{"formula": "diamond cubic silicon", "sg": "Fd3̄m", "case": "complex formed by substitutional C and substitutional Bi, charge 0, C3v symmetry, local vibrational mode: the only one, 2-fold degenerate", "xc": "RPBE at r2SCAN's lattice", "harmonic wavenumber (64-site cell, one k-point) [cm-1]": 683}
{"formula": "Q³ α-cristobalite SiO₂(101) surface (4.9 SiOH nm⁻²)", "case": "band of the antisymmetric N-H stretch of NH2 bonded to Mo (one mode per cell) at the reacting site after the step O-MoCl4* + NH3 → O-MoCl3(NH2)* + HCl (earlier: MoCl5 binds at O-H and loses Cl as HCl), 1.6 nm² supercell", "xc": "r2SCAN+rVV10", "remark": "such values missed their lab check in r2SCAN+rVV10; the product may have lower forms", "harmonic wavenumber [cm-1]": 3550, "anharmonic wavenumber (Morse estimate) [cm-1]": 3390, "harmonic wavenumber with D in place of H [cm-1]": 2621}